Relaxed structures from a DFT study of N on Si's site near the interface of SiO2 on Si(001)

They can include metastable forms and reference structures, such as a clean host or a free molecule. Learned potentials proposed many of the starting structures, and made any amorphous part.

A periodic cell (H6NO86Si165, charge +1), relaxed in r2SCAN:
258
Lattice="12.1738 0 0 0 12.1738 0 -0.3008 0.1299 29.8115" pbc="T T T"
O 0.95 8.365 0.019
O 5.955 6.082 0.114
Si 9.317 11.278 0.15
O 3.791 1.416 0.235
Si 2.448 8.985 0.402
Si 2.241 0.948 0.545
O 10.413 10.146 0.514
Si 4.466 5.562 0.635
Si 7.075 10.588 0.637
Si 5.274 1.942 0.709
Si 11.876 3.931 0.745
Si 7.445 6.621 0.681
Si 11.714 7.728 0.653
Si 9.533 3.288 0.926
O 9.744 0.298 1.141
Si 2.308 11.011 1.705
Si 3.505 7.361 1.817
Si 7.191 8.606 1.926
Si 6.096 0.108 1.953
Si 1.078 2.449 1.967
Si 12.07 5.893 1.998
Si 10.901 9.49 1.959
Si 4.795 3.756 2.084
Si 8.378 4.968 2.062
Si 9.588 1.434 2.309
Si 1.746 6.693 3.246
Si 5.298 8.056 3.221
Si 0.514 10.486 3.216
Si 4.155 11.595 3.166
Si 2.897 3.141 3.319
Si 9.014 9.126 3.335
Si 6.602 4.282 3.446
Si 10.214 5.582 3.399
Si 7.702 0.757 3.539
Si 11.55 1.803 3.484
Si 3.515 1.236 4.612
Si 5.995 6.214 4.628
Si 1.106 8.579 4.562
Si 4.754 9.832 4.635
Si 10.809 3.697 4.708
Si 2.292 4.911 4.712
Si 8.44 10.998 4.676
Si 9.608 7.367 4.767
Si -0.021 12.193 4.822
Si 7.051 2.531 4.947
Si 4.07 5.797 5.862
Si 0.444 4.369 6.046
Si 11.474 8.017 6.01
Si 2.918 9.219 5.962
Si 6.615 10.363 6.003
Si 9.003 3.085 6.109
Si 7.771 6.732 6.088
Si 10.257 11.594 6.063
Si 1.81 0.754 6.156
Si 5.137 1.871 6.229
Si 9.723 1.274 7.409
Si 8.244 4.848 7.449
Si 11.987 6.179 7.377
Si 3.524 7.406 7.422
Si 7.197 8.56 7.422
Si 10.872 9.791 7.425
Si 2.391 11.014 7.419
Si 6.035 12.163 7.384
Si 1.289 2.745 7.511
Si 4.241 2.914 8.282
N 2.6 3.632 8.399
Si 7.872 0.647 8.743
Si 10.152 5.502 8.746
Si 1.664 6.759 8.715
Si 11.574 1.934 8.751
Si 6.346 4.156 8.811
Si 5.404 7.89 8.78
Si 9.043 9.149 8.777
Si 0.541 10.42 8.752
Si 4.273 11.459 8.762
Si 2.325 4.775 9.787
Si 3.843 1.207 9.997
Si -0.019 0.099 10.096
Si 10.873 3.709 10.111
Si 5.969 6.04 10.145
Si 9.621 7.301 10.135
Si 1.114 8.571 10.092
Si 8.468 11 10.108
Si 7.272 2.436 10.15
Si 4.831 9.684 10.151
Si 1.875 0.727 11.35
Si 0.617 4.251 11.361
Si 4.095 5.373 11.378
Si 11.479 7.916 11.444
Si 2.958 9.107 11.435
Si 10.311 11.637 11.441
Si 5.503 1.766 11.518
Si 9.084 3.097 11.484
Si 7.813 6.648 11.505
Si 6.654 10.367 11.477
Si 0.016 6.072 12.744
Si 2.39 10.996 12.693
Si 9.71 1.282 12.822
Si 1.236 2.479 12.82
Si 4.818 3.601 12.812
Si 3.513 7.254 12.776
Si 7.212 8.514 12.791
Si 10.859 9.766 12.75
Si 8.459 4.85 12.923
Si 6.061 12.16 12.89
Si 0.55 10.341 14.035
Si 10.401 5.487 14.147
Si 5.363 7.919 14.111
Si 9.023 9.182 14.111
Si 4.16 11.528 14.129
Si 7.886 0.719 14.192
Si 11.549 1.896 14.17
Si 1.751 6.663 14.224
Si 3.07 2.992 14.261
Si 6.58 4.209 14.263
Si 9.77 7.381 15.407
Si -0.063 12.148 15.387
Si 5.993 6.146 15.479
Si 1.091 8.541 15.503
Si 4.787 9.734 15.515
Si 8.411 11.033 15.455
Si 3.607 1.084 15.616
Si 10.956 3.694 15.611
Si 2.525 4.866 15.586
Si 7.165 2.375 15.744
Si 7.975 6.589 16.624
Si 10.331 11.424 16.712
Si 1.798 0.08 16.799
Si 2.857 9.324 16.8
Si 6.454 10.894 16.758
Si 8.912 3.546 16.872
Si 0.706 4.296 16.919
Si 11.301 8.447 16.859
Si 5.552 1.022 16.993
Si 4.324 5.546 17.008
O 8.322 5.061 17.098
O 10.812 9.95 17.235
O 2.35 10.795 17.298
O 0.438 5.75 17.601
H 4.816 4.312 17.693
H 10.101 0.143 17.878
O 7.88 7.629 17.878
O 3.086 8.393 18.142
O 1.279 0.726 18.2
O 1.051 3.309 18.172
O 6.879 10.14 18.164
O 9.252 3.105 18.412
O 11.396 7.827 18.364
Si 4.158 7.271 18.648
Si 11.74 6.328 18.833
Si 7.045 8.656 18.802
O 5.561 8.035 18.941
Si 1.593 2.061 19.043
O 10.392 5.463 18.974
Si 4.619 1.325 19.204
O 3.205 2.164 19.23
Si 9.687 4.146 19.59
O 4.341 12.001 19.805
O 3.727 6.704 20.13
O 5.631 2.123 20.187
O 0.433 6.323 20.176
O 7.845 8.804 20.194
O 0.791 1.957 20.445
O 8.415 4.638 20.429
O 10.775 3.406 20.49
H 2.137 11.006 20.586
O 6.08 5.72 20.795
O 8.009 1.464 21.075
H 2.421 7.96 21.094
O 8.723 11.137 21.124
Si 3.467 11.383 21.054
O 10.595 0.864 21.151
Si 11.544 2.186 21.186
Si 4.713 6.349 21.392
Si 6.56 2.023 21.509
Si 7.281 4.921 21.523
Si 8.127 9.687 21.524
Si 9.112 0.431 21.655
Si 0.554 6.932 21.665
O 4.206 10.091 21.686
O 1.736 8.026 21.767
O 6.737 3.514 22.114
O 11.338 7.643 22.065
O 3.355 0.353 22.2
O 5.064 7.693 22.205
O 4.011 5.235 22.325
O 6.726 9.81 22.308
O 9.2 9.015 22.507
O 5.869 1.072 22.636
O 0.793 5.661 22.638
Si 5.239 9.253 22.591
O 11.787 2.646 22.719
O 7.784 5.833 22.766
Si 4.342 1.135 23.207
O 3.906 2.685 23.176
O 9.976 4.569 23.201
Si 10.397 8.229 23.224
O 9.015 0.521 23.274
Si 3.884 4.231 23.588
Si 11.006 3.505 23.849
Si 8.962 5.646 23.861
O 9.745 7.033 24.111
Si 1.081 5.299 24.177
O 11.274 9.154 24.233
O 4.99 9.43 24.192
O 2.467 4.503 24.304
O 11.285 0.226 24.466
Si 9.838 0.93 24.595
O 4.244 0.454 24.683
O 10.095 2.517 24.745
O -0.085 4.315 24.738
O 5.051 4.516 24.685
O 1.137 6.665 25.027
O 1.69 12.003 24.959
O 4.801 7.059 25.145
O 8.395 5.111 25.272
Si 5.431 8.514 25.458
O 7.057 8.508 25.626
Si 0.214 12.156 25.606
Si 3.08 0.112 25.755
Si 11.174 9.38 25.841
O 9.062 0.456 25.913
Si 4.947 5.623 25.863
O 9.584 9.432 26.127
O -0.242 10.75 26.308
Si 1.112 7.377 26.472
O 2.253 8.527 26.506
O 0.303 1.317 26.567
O 11.858 8.133 26.642
Si 8.066 9.279 26.64
O 2.901 1.401 26.733
Si 7.756 5.09 26.746
O 3.298 11.017 26.73
O 3.683 5.25 26.782
O 6.283 5.752 26.755
O 4.809 8.986 26.884
O 7.459 10.767 26.853
O 7.473 3.575 27.218
Si 3.312 9.491 27.25
Si 8.269 12.122 27.202
Si 1.545 1.934 27.45
O 1.736 3.555 27.619
O 1.381 6.214 27.592
O 7.239 1.056 27.756
Si 2.468 5.009 27.806
O 8.736 5.9 27.763
O 8.15 8.492 28.053
Si 7.268 2.527 28.418
O 9.299 11.8 28.414
Si 8.726 7.168 28.801
O 3.002 9.408 28.846
O 1.255 1.228 28.889
H -0.194 4.287 29.147
H 5.961 10.518 29.221
O 5.872 2.632 29.257
O 3.137 5.157 29.284
O 8.534 2.772 29.392
O 10.247 7.457 29.358

A periodic cell (H6NO86Si165, charge +1), relaxed in r2SCAN:
258
Lattice="12.1738 0 0 0 12.1738 0 -0.3008 0.1299 29.8115" pbc="T T T"
O 0.969 8.377 0.026
O 5.989 6.084 0.124
Si 9.36 11.282 0.146
O 3.831 1.415 0.235
Si 2.471 8.987 0.411
Si 2.28 0.95 0.545
O 10.455 10.153 0.525
Si 4.495 5.57 0.642
Si 7.12 10.592 0.646
Si 5.309 1.95 0.715
Si 11.914 3.931 0.742
Si 7.475 6.636 0.688
Si 11.729 7.745 0.658
Si 9.574 3.296 0.932
O 9.812 0.321 1.105
Si 2.345 11.02 1.713
Si 3.535 7.366 1.828
Si 7.218 8.615 1.942
Si 6.137 0.115 1.955
Si 1.123 2.458 1.962
Si 12.097 5.901 1.981
Si 10.939 9.514 1.98
Si 4.832 3.761 2.094
Si 8.415 4.976 2.064
Si 9.648 1.427 2.298
Si 1.752 6.68 3.236
Si 5.338 8.043 3.245
Si 0.558 10.511 3.24
Si 4.194 11.604 3.17
Si 2.927 3.15 3.328
Si 9.046 9.145 3.349
Si 10.256 5.604 3.393
Si 7.768 0.748 3.521
Si 11.611 1.792 3.481
Si 6.646 4.301 3.452
Si 1.135 8.573 4.546
Si 3.577 1.254 4.614
Si 6 6.214 4.644
Si 4.778 9.841 4.631
Si 10.852 3.675 4.701
Si 2.383 4.942 4.718
Si 8.464 11.009 4.709
Si 9.643 7.375 4.771
Si 0.054 0.052 4.875
Si 7.142 2.531 4.911
Si 0.446 4.546 5.917
Si 2.944 9.182 5.942
Si 4.196 5.596 6.031
Si 11.515 8.014 6.004
Si 6.607 10.41 6.033
Si 9.066 3.088 6.125
Si 7.793 6.761 6.069
Si 10.309 11.597 6.071
Si 1.922 0.764 6.222
Si 5.232 1.92 6.176
Si 6.012 0.054 7.42
Si 9.834 1.286 7.44
Si 8.359 4.909 7.425
Si 12.051 6.177 7.435
Si 3.561 7.406 7.36
Si 7.204 8.582 7.419
Si 10.892 9.776 7.44
Si 2.397 10.942 7.38
Si 4.489 3.802 7.518
Si 2.004 2.188 8.269
N 2.915 3.736 8.409
Si 7.905 0.668 8.734
Si 1.746 6.778 8.718
Si 11.743 1.945 8.791
Si 6.495 4.258 8.759
Si 10.214 5.512 8.767
Si 5.397 7.906 8.765
Si 9.046 9.149 8.779
Si 0.551 10.41 8.763
Si 4.218 11.451 8.76
Si 2.46 4.816 9.796
Si 3.354 1.054 9.992
Si 7.183 2.448 10.088
Si 10.901 3.69 10.115
Si 6.005 6.081 10.139
Si 9.632 7.308 10.143
Si 1.115 8.558 10.1
Si 4.798 9.684 10.144
Si 8.421 10.995 10.1
Si -0.103 12.204 10.15
Si 5.251 1.826 11.307
Si 0.674 4.22 11.335
Si 9.032 3.082 11.44
Si 4.141 5.426 11.412
Si 1.698 0.541 11.548
Si 7.82 6.671 11.513
Si 11.485 7.9 11.456
Si 2.941 9.096 11.451
Si 6.601 10.377 11.458
Si 10.226 11.598 11.463
Si 0.032 6.038 12.734
Si 9.653 1.282 12.807
Si 4.774 3.597 12.783
Si 3.507 7.268 12.8
Si 7.181 8.532 12.785
Si 10.825 9.735 12.769
Si 2.315 10.875 12.821
Si 5.919 12.226 12.75
Si 1.189 2.448 12.854
Si 8.445 4.838 12.9
Si 7.772 0.736 14.105
Si 10.39 5.461 14.127
Si 5.35 7.931 14.124
Si 8.979 9.168 14.114
Si 0.473 10.273 14.12
Si 4.13 11.524 14.127
Si 11.486 1.888 14.184
Si 6.556 4.19 14.232
Si 1.736 6.653 14.237
Si 3.041 2.982 14.262
Si 9.738 7.352 15.388
Si 8.34 11.056 15.392
Si -0.111 12.138 15.407
Si 5.967 6.13 15.456
Si 4.766 9.741 15.524
Si 3.581 1.076 15.616
Si 10.925 3.689 15.625
Si 2.506 4.856 15.593
Si 1.041 8.491 15.565
Si 7.128 2.366 15.72
Si 7.945 6.563 16.611
Si 10.254 11.416 16.691
Si 1.767 0.081 16.8
Si 2.827 9.321 16.807
Si 6.43 10.897 16.755
Si 8.877 3.528 16.867
Si 0.682 4.301 16.927
Si 11.231 8.421 16.872
Si 5.527 1.022 16.991
Si 4.31 5.545 17.005
O 8.276 5.038 17.099
O 10.697 9.921 17.199
O 2.311 10.791 17.297
O 0.406 5.761 17.597
H 4.808 4.317 17.698
H 10.003 0.106 17.875
O 7.86 7.613 17.858
O 6.894 10.136 18.146
O 1.27 0.739 18.202
O 1.037 3.323 18.184
O 3.084 8.402 18.153
O 9.205 3.078 18.409
O 11.316 7.814 18.384
Si 4.157 7.276 18.647
Si 11.697 6.317 18.834
Si 7.047 8.653 18.789
O 5.558 8.043 18.942
Si 1.587 2.071 19.046
O 10.364 5.427 18.953
Si 4.609 1.329 19.205
O 3.199 2.176 19.232
Si 9.659 4.118 19.582
O 4.325 12.006 19.803
O 3.724 6.699 20.124
O 5.634 2.118 20.184
O 0.391 6.304 20.175
O 7.856 8.8 20.176
O 0.79 1.958 20.45
O 8.402 4.623 20.435
O 10.756 3.381 20.472
H 2.128 11.008 20.595
O 6.077 5.723 20.796
O 8.015 1.474 21.087
H 2.416 7.936 21.062
O 8.708 11.142 21.112
Si 3.459 11.387 21.058
O 10.598 0.851 21.157
Si 11.539 2.179 21.183
Si 4.707 6.346 21.391
Si 6.558 2.023 21.51
Si 7.272 4.918 21.527
Si 8.128 9.685 21.509
Si 9.111 0.427 21.657
Si 0.544 6.928 21.657
O 1.726 8.023 21.727
O 4.205 10.097 21.686
O 6.72 3.513 22.119
O 11.336 7.644 22.07
O 3.351 0.356 22.203
O 5.047 7.693 22.204
O 4.008 5.23 22.322
O 6.725 9.795 22.292
O 9.207 9.028 22.495
O 5.869 1.065 22.632
O 0.8 5.667 22.639
Si 5.236 9.252 22.585
O 11.782 2.656 22.71
O 7.778 5.831 22.768
Si 4.345 1.132 23.209
O 3.911 2.682 23.185
O 9.982 4.586 23.194
Si 10.396 8.239 23.223
O 9.022 0.504 23.277
Si 3.887 4.231 23.59
Si 11.005 3.514 23.841
Si 8.962 5.655 23.859
O 9.733 7.048 24.108
Si 1.086 5.301 24.178
O 11.276 9.16 24.232
O 4.998 9.434 24.188
O 2.47 4.503 24.306
O 11.301 0.245 24.467
Si 9.847 0.935 24.591
O 4.256 0.447 24.683
O 10.087 2.526 24.729
O -0.084 4.317 24.733
O 5.057 4.52 24.682
O 1.145 6.664 25.033
O 1.701 12.008 24.963
O 4.819 7.062 25.143
O 8.407 5.116 25.272
Si 5.443 8.52 25.455
O 7.069 8.517 25.623
Si 0.225 12.166 25.61
Si 3.092 0.113 25.758
Si 11.183 9.386 25.842
O 9.08 0.462 25.914
Si 4.961 5.627 25.861
O 9.594 9.436 26.131
O -0.236 10.758 26.306
Si 1.124 7.38 26.477
O 2.266 8.53 26.509
O 0.32 1.324 26.576
O 11.871 8.14 26.641
Si 8.075 9.288 26.639
O 2.92 1.409 26.729
Si 7.774 5.099 26.749
O 3.305 11.021 26.738
O 3.696 5.259 26.781
O 6.297 5.75 26.755
O 7.469 10.778 26.848
O 4.821 8.993 26.881
O 7.505 3.583 27.227
Si 8.291 12.124 27.204
Si 3.325 9.494 27.254
Si 1.567 1.94 27.453
O 1.758 3.561 27.625
O 1.397 6.22 27.6
O 7.275 1.062 27.773
Si 2.489 5.017 27.813
O 8.753 5.919 27.761
O 8.155 8.505 28.054
Si 7.303 2.537 28.427
O 9.33 11.781 28.402
Si 8.742 7.185 28.801
O 1.289 1.23 28.892
O 3.021 9.406 28.852
H -0.164 4.284 29.142
H 6.011 10.522 29.226
O 5.907 2.645 29.265
O 3.168 5.165 29.287
O 8.569 2.786 29.401
O 10.26 7.488 29.361

A periodic cell (H6NO86Si165, net moment 1 μB), relaxed in HSE06:
258
Lattice="12.1738 0 0 0 12.1738 0 -0.3008 0.1299 29.8115" pbc="T T T"
O 5.954 6.073 0.137
O 0.955 8.323 0.051
Si 9.299 11.242 0.168
O 3.8 1.373 0.27
Si 2.451 8.948 0.434
O 10.397 10.121 0.527
Si 2.248 0.919 0.581
Si 5.279 1.908 0.741
Si 4.467 5.55 0.659
Si 7.438 6.612 0.711
Si 11.71 7.677 0.667
Si 7.07 10.532 0.704
Si 11.876 3.906 0.788
Si 9.527 3.284 0.947
O 9.73 0.297 1.105
Si 2.309 10.977 1.719
Si 3.5 7.328 1.858
Si 10.881 9.426 1.949
Si 6.092 0.073 1.984
Si 1.087 2.425 1.988
Si 12.081 5.87 2.028
Si 7.168 8.553 2.009
Si 4.795 3.732 2.096
Si 8.375 4.965 2.082
Si 9.584 1.411 2.292
Si 0.493 10.394 3.18
Si 4.155 11.558 3.193
Si 2.895 3.134 3.348
Si 1.755 6.631 3.3
Si 5.285 7.959 3.322
Si 10.213 5.562 3.409
Si 9.021 9.087 3.368
Si 7.728 0.716 3.538
Si 11.543 1.767 3.467
Si 6.602 4.279 3.459
Si 3.518 1.221 4.606
Si 1.113 8.545 4.572
Si 10.823 3.669 4.692
Si 4.734 9.794 4.66
Si 8.415 10.959 4.699
Si 12.08 12.084 4.72
Si 2.345 4.902 4.766
Si 5.931 6.113 4.752
Si 9.632 7.338 4.798
Si 7.092 2.514 4.901
Si 1.734 0.576 5.998
Si 0.473 4.293 6.033
Si 11.518 7.954 6.047
Si 2.917 9.162 6.001
Si 6.576 10.363 6.035
Si 9.024 3.074 6.097
Si 7.777 6.729 6.093
Si 10.239 11.541 6.066
Si 5.203 1.878 6.175
Si 4.131 5.438 6.194
Si 0.999 2.39 7.262
Si 9.635 1.22 7.393
Si 8.413 4.902 7.434
Si -0.065 6.109 7.404
Si 3.563 7.363 7.395
Si 7.199 8.566 7.43
Si 10.882 9.746 7.432
Si 2.353 10.984 7.394
Si 5.971 12.197 7.389
Si 4.581 3.617 7.735
Si 7.803 0.653 8.74
Si 11.465 1.822 8.727
Si 1.82 6.573 8.746
Si 4.124 11.748 8.748
Si 6.588 4.296 8.796
Si 10.276 5.506 8.756
Si 5.372 8.001 8.784
Si 9.047 9.146 8.781
Si 0.554 10.343 8.762
N 3.408 3.239 9.086
Si 3.592 1.629 9.954
Si 2.621 4.631 9.975
Si 7.276 2.49 10.128
Si 10.944 3.674 10.089
Si 6.018 6.148 10.148
Si 9.667 7.305 10.131
Si 1.178 8.46 10.071
Si 4.768 9.881 10.099
Si 8.452 11.016 10.092
Si -0.043 12.214 10.095
Si 1.806 0.786 11.359
Si 5.418 1.898 11.429
Si 0.701 4.215 11.354
Si 11.521 7.916 11.434
Si 2.97 9.157 11.414
Si 6.623 10.425 11.444
Si 10.288 11.635 11.439
Si 9.117 3.11 11.462
Si 4.213 5.492 11.502
Si 7.855 6.696 11.508
Si 0.062 6.065 12.712
Si 10.872 9.772 12.731
Si 2.378 11.043 12.66
Si 6.009 0.082 12.796
Si 9.713 1.302 12.812
Si 3.561 7.359 12.812
Si 7.217 8.572 12.761
Si 1.213 2.492 12.877
Si 4.863 3.667 12.859
Si 8.488 4.87 12.903
Si 0.552 10.378 14.011
Si 7.846 0.771 14.136
Si 10.434 5.498 14.114
Si 5.406 7.983 14.126
Si 9.027 9.214 14.082
Si 4.158 11.578 14.084
Si 11.526 1.913 14.196
Si 1.774 6.703 14.203
Si 3.084 3.027 14.265
Si 6.63 4.24 14.284
Si 9.775 7.395 15.36
Si 8.395 11.081 15.397
Si -0.065 12.161 15.385
Si 6.017 6.185 15.469
Si 1.095 8.579 15.479
Si 4.798 9.8 15.487
Si 3.614 1.11 15.601
Si 10.959 3.726 15.611
Si 2.532 4.907 15.576
Si 7.181 2.4 15.747
Si 7.996 6.613 16.606
Si 6.462 10.936 16.728
Si 10.311 11.441 16.676
Si 1.804 0.1 16.78
Si 11.291 8.468 16.813
Si 2.872 9.357 16.768
Si 8.925 3.577 16.868
Si 0.717 4.321 16.909
Si 5.555 1.045 16.981
Si 4.342 5.573 16.982
O 8.333 5.089 17.094
O 10.757 9.953 17.186
O 2.357 10.818 17.28
O 0.436 5.759 17.61
H 4.829 4.342 17.671
O 7.914 7.668 17.849
H 10.077 0.139 17.857
O 1.08 3.323 18.148
O 3.126 8.42 18.101
O 6.891 10.164 18.123
O 1.288 0.745 18.183
O 11.389 7.847 18.319
O 9.261 3.139 18.41
Si 4.187 7.297 18.616
Si 11.734 6.363 18.819
Si 7.068 8.688 18.765
O 5.593 8.049 18.91
Si 1.599 2.075 19.026
O 10.392 5.496 18.991
Si 4.616 1.319 19.199
O 3.209 2.167 19.23
Si 9.692 4.173 19.588
O 4.327 12.005 19.814
O 3.755 6.732 20.1
O 5.637 2.101 20.185
O 0.422 6.382 20.163
O 7.857 8.844 20.162
O 0.784 1.974 20.422
O 8.425 4.65 20.44
O 10.778 3.423 20.481
H 2.133 11.005 20.609
O 6.098 5.736 20.796
O 10.59 0.882 21.142
O 7.999 1.448 21.1
H 2.416 7.979 21.078
Si 3.465 11.389 21.069
Si 11.543 2.2 21.171
O 8.744 11.139 21.15
Si 4.721 6.36 21.369
Si 6.551 2.016 21.514
Si 7.284 4.921 21.524
Si 8.127 9.691 21.513
Si 9.121 0.436 21.671
Si 0.545 6.976 21.653
O 1.732 8.062 21.747
O 4.206 10.101 21.705
O 6.729 3.512 22.093
O 11.336 7.685 22.062
O 3.353 0.355 22.215
O 5.054 7.696 22.2
O 4.014 5.232 22.281
O 6.721 9.807 22.285
O 9.175 8.996 22.502
O 0.782 5.705 22.623
Si 5.241 9.251 22.592
O 5.856 1.086 22.653
O 11.783 2.651 22.706
O 7.777 5.81 22.784
Si 4.33 1.145 23.222
O 3.894 2.692 23.174
O 9.963 4.55 23.216
Si 10.379 8.231 23.224
O 9.043 0.532 23.287
Si 3.88 4.245 23.556
Si 11.013 3.501 23.848
Si 8.956 5.63 23.876
O 9.743 7.018 24.094
Si 1.079 5.324 24.154
O 11.242 9.155 24.241
O 5.011 9.418 24.194
O 2.463 4.53 24.257
O 11.299 0.225 24.493
Si 9.855 0.928 24.617
O 4.229 0.467 24.697
O -0.075 4.327 24.71
O 5.04 4.537 24.651
O 10.126 2.512 24.761
O 1.143 6.674 25.02
O 1.691 11.988 24.989
O 4.784 7.061 25.165
O 8.402 5.106 25.292
Si 5.427 8.509 25.473
Si 0.218 12.142 25.638
O 7.049 8.498 25.651
Si 3.079 12.279 25.781
O 9.072 0.448 25.926
Si 4.934 5.613 25.854
Si 11.163 9.365 25.852
O 9.578 9.407 26.147
O -0.253 10.732 26.318
Si 1.119 7.369 26.473
O 2.25 8.522 26.519
O 0.312 1.293 26.605
O 11.862 8.119 26.632
O 6.271 5.735 26.736
Si 8.061 9.267 26.663
O 3.297 11.008 26.749
O 2.902 1.39 26.758
Si 7.742 5.078 26.76
O 3.678 5.205 26.766
O 7.459 10.76 26.844
O 4.8 8.988 26.89
O 7.446 3.567 27.23
Si 8.271 12.109 27.212
Si 3.305 9.482 27.275
Si 1.552 1.917 27.488
O 1.74 3.538 27.642
O 1.392 6.193 27.573
O 7.258 1.055 27.759
Si 2.477 4.993 27.814
O 8.703 5.893 27.781
O 8.146 8.481 28.07
Si 7.269 2.52 28.437
O 9.277 11.752 28.425
Si 8.716 7.156 28.826
O 1.27 1.211 28.919
O 2.994 9.38 28.864
H -0.207 4.267 29.187
O 5.88 2.586 29.283
O 3.155 5.167 29.277
H 5.959 10.449 29.287
O 8.536 2.803 29.391
O 10.246 7.417 29.358
